Crystal; Case; Theory; Remark; Result
MoS2 (5 ML, AbA BcB AbA CaC AcA stacking); anion positions in capital letters, lowest atomic plane first; rev-vdW-DF2 with spin-orbit coupling; not checked against measurements; "mean electrostatic potential at layer 2's atoms minus layer 1's (from the bottom) -51.0 mV; mean electrostatic potential at layer 3's atoms minus layer 2's (from the bottom) 61.4 mV; mean electrostatic potential at layer 4's atoms minus layer 3's (from the bottom) 61.5 mV; mean electrostatic potential at layer 5's atoms minus layer 4's (from the bottom) -9.0 mV"
GaN:Mg (P6_3mc, N_Mg = 9.2×10²⁰ cm⁻³, substitutional on 2.08% of the Ga sublattice); periodic neutral impurities, r2SCAN lattice of the undoped host, spin-orbit coupling neglected; r2SCAN; not checked against measurements; dopant scattering potential for holes (rms matrix element times cell volume, between states 0.61 Å⁻¹ apart and 0.17 eV from the band edge) 30 eV Å³